Cr2As (Fm-3m)
functional: r²SCAN
remark: not the ground state; doubtful
orbital moment of the most magnetic element: -0.008 μB

InAlMn2 (P4/mmm)
functional: r²SCAN
remark: doubtful
orbital moment of the most magnetic element: 0.011 μB

Cu3CoCd2Mg2 (P4mm), 1 + 1 superlattice
functional: r²SCAN
orbital moment of the most magnetic element: 0.083 μB
Poisson's ratio (Hill average): 0.316
longitudinal speed of sound in a polycrystal: 4.337 km/s
transverse speed of sound in a polycrystal: 2.251 km/s
elastic Debye temperature: 302.0 K